Calculations on the reaction CH3OH* → CH2OH* + H* on Ru(0001) precovered with 1.9 (EtCp) per nm² (1.59 nm² cell) with rev-vdW-DF2 (remark: this method missed its lab check on clean surfaces' barriers; any barrier to entering the layer is left out) yield an energy of the transition state relative to the gas-phase reactant of 0.17 eV.
With RPBE//rev-vdW-DF2, we obtain for H2O* → OH* + H* on Mo(110) precovered with 15.2 O/nm² (cell cross-section 1.12 nm^2) (remark: the barrier may be too high, as the path starts above the reactants' lowest state; the surface itself rearranges; the layer rearranges into a higher form than its reference, and a lower one may exist) an energy of the transition state relative to the gas-phase reactant of 3.60 eV and an energy of the transition state less that on the clean surface, both relative to the gas of 3.35 eV.